DFT results

Al (Fm-3m), cleavage through a sheet of As on Al sites in the (111) plane, 3.63 As per nm² or 1 per 4 primitive cells of the plane, neutral cell, cut between atomic planes 2.30 Å apart | RPBE on rescaled r2SCAN geometries (remark: the same calculation in r2SCAN missed its lab check) | change in the relaxed work of separation per As atom (its segregation energy from the crystal to the new surface, negative if it embrittles) -0.80 eV | relative change in the relaxed work of separation (from the pure crystal's) -29.5 %
rhodium metal (Fm-3m), cleavage through a sheet of As on Rh sites in the (111) plane, Γ_As = 4.0 nm⁻² (1 per 4 primitive 2D cells), cell charge q = 0, cleaved between atomic planes spaced by 2.19 Å | r2SCAN+rVV10 on r2SCAN geometries (remark: the same calculation in r2SCAN missed its lab check) | change in the relaxed work of separation per As atom (its segregation energy from the crystal to the new surface, negative if it embrittles) -1.38 eV | relative change in the relaxed work of separation (from the pure crystal's) -16.6 %
aluminum nitride (P63mc), cleavage through a sheet of As on N sites in the (10-10) plane, hexagonal wurtzite, arsenic sheet concentration 1.62 atoms per nm² or 1 for every 4 primitive 2D cells, uncharged cell, split between atomic planes spaced 1.79 Å, each surface exposing both Al and N | r²SCAN (remark: not checked against measurements; may depend on the slab's thickness) | change in the relaxed work of separation per As atom (its segregation energy from the crystal to the new surface, negative if it embrittles) -3.90 eV | relative change in the relaxed work of separation (from the pure crystal's) -20.9 % | relaxed work of separation (both faces together) 3.83 J/m²